| compound | theory | remark | minimum thermal conductivity κ_min at 300 K from the Cahill model [W/(m K)] | Cahill-Pohl minimum thermal conductivity at high temperature [W/(m K)] | longitudinal sound speed cL [km s⁻¹] | transverse sound speed cT [km s⁻¹] |
|---|---|---|---|---|---|---|
| tin indium silicon oxide glass (Sn₀.₇₈In₀.₁₇Si₀.₀₅O₁.₉₁₅) | r²SCAN+rVV10 | a learned potential made the glass | 0.96 | 1.1 | 5.24 | 2.69 |
| zirconium yttrium oxide glass (Zr₀.₉₃Y₀.₀₇O₁.₉₆₅) | r²SCAN+rVV10 | a learned potential made the glass | 1.1 | 1.3 | 6.00 | 3.18 |
| amorphous Zn49In35Ga16 oxide | r²SCAN+rVV10 | a learned potential made the glass | 0.93 | 1.0 | 5.03 | 2.49 |
| IGTO glass (In:Sn:Ga = 41:36:23) | r²SCAN+rVV10 | a learned potential made the glass | 0.95 | 1.1 | 5.10 | 2.66 |